trigonal MoZrCN(11-20) (P3m1), 4.5 Å slab / PET-OMat-S (machine-learned potential) / surface energy: 2.2 J/m2
Na3As-type Rb3As (P63/mmc), (0001) surface, 21.8 Å film / PET-OMat-S (machine-learned potential) / surface energy: 0.1 J/m2